DFT results

compound	symmetry	case	theory	remark	result
Cs2PtCl3F3	#42	-	r2SCAN+SOC	doubtful	mh* (harmonic average over directions) 4.077 m_0
W3Ag	#10	neutral Ag on the W site (site 2 of 2), 24-site supercell, μ_Ag at the Ag-rich limit	GGA-PBE	-	formation enthalpy 1.64 eV
GaAl4N5	C2/m	neutral N interstitial, 30-atom cell, from the pure elements	PBE+D3(BJ)	doubtful: it includes the strain energy of another functional's geometry	formation enthalpy 4.36 eV
PtSnMoSe6	#146	isolated sheet, 1 ML	rev-vdW-DF2	doubtful	effective mass of electrons 1.07 m_0
chromium(III) fluoride (CrF3)	#167	(10-10) face, 7.1-Å-thick slab	AM05	doubtful: it includes the strain energy of another functional's geometry	surface energy 1.05 J/m^2
L10 AuCu (110) surface	#123	12.1-Å-thick slab	WC	-	calculated energy gap 0.00 eV
B1 yttrium phosphide	-	La substituting for Y, 1-in-16 replacement	r2SCAN meta-GGA	-	substitutional energy 0.38 eV
AlGa3Sb4	P-43m	Sn substituting for Ga, 1 in 12	r2SCAN meta-GGA	-	lattice parameter a 6.195 angstrom; doped-site bond distance d_avg, averaged over the 4 nearest neighbours 2.853 angstrom; relative change in volume per atom 2.316 %
TaV (100) surface	#65	4.8-Å-thick slab	GGA-PBE	-	D(E) averaged from about 0.2 eV below to about 0.2 eV above EF 0.983 states/eV per atom
SnGeBiSb3Se8	-	isolated sheet	MACE-MPA-0 (machine-learned potential)	-	mixing enthalpy ΔH_mix with respect to SnGeBi4Se8 and SnGeSb4Se8 in the same 2D structure 0.341 meV atom⁻¹
ordered Sn0.5Ge0.5 (100) surface	#69	11.0-Å-thick slab	SevenNet-0 (machine-learned potential)	-	surface energy 0.23 J/m^2
MnNiAs2O6	#160	-	PET-OMat-S (machine-learned potential)	-	Hill shear modulus 36.82 GPa; Young's modulus (Voigt–Reuss–Hill average) 95.16 GPa; elastic stiffness coefficient c11 164.3 GPa; elastic stiffness coefficient c12 75.52 GPa; elastic stiffness coefficient c13 34.16 GPa; elastic stiffness coefficient c33 104.0 GPa